Calculated properties

[DFT (LDA)] Al7P2AsSb4 in R3m, Sn substituting for Sb (site 1 of 4), 1 in 16 (remark: doubtful: the moment doesn't fit the electron count, so bands are partly filled on this k-mesh): calculated energy gap between occupied and unoccupied states = 0.000 eV
[DFT (LDA)] ordered LaAl₀.₂₅Ga₀.₇₅ in C2/m, no. 12 (remark: doubtful: it includes the strain energy of another functional's geometry): formation energy referenced to the Cmcm phases of LaAl and LaGa = -16.65 meV atom⁻¹
[r2SCAN+SOC] Mo₃Ta₄ in R3m, no. 160, Mo-site W (W_Mo) (next to 1 Mo and 7 Ta), 1/12 substitution (remark: doubtful: it includes the strain energy of another functional's geometry): substitution energy = 0.19 eV
[DFT-HSE06] 15R-SiC in R3m: calculated largest gap near EF = 2.865 eV, calculated energy gap between occupied and unoccupied states = 2.865 eV [observed: band gap 3.0 eV (15R, indirect)]
[HSE12] Ba₂O₅Y₂ in C2/m, no. 12, (010) face, 4.3 Å thick film: calculated electronic band gap = 3.84 eV
[DFT-PBEsol] HfZrCu3 in Cmcm, (001) surface, 8.4 Å film: work function = 4.14 eV
[DFT-PBEsol] CsRbBr2F2 in I4mm, K substituting for Rb, 1 in 5: substitution energy = 0.06 eV
[DFT-HSE06] IrK₂O₄ in C2/m, no. 12, neutral vacant O site (Va_O) (next to 1 Ir), 28-atom host supercell: density of states within about 0.4 eV of the Fermi energy = 0.108 states/eV per atom, spin polarisation near the Fermi level = 94.09 %, total magnetization of the cell = 6 μ_B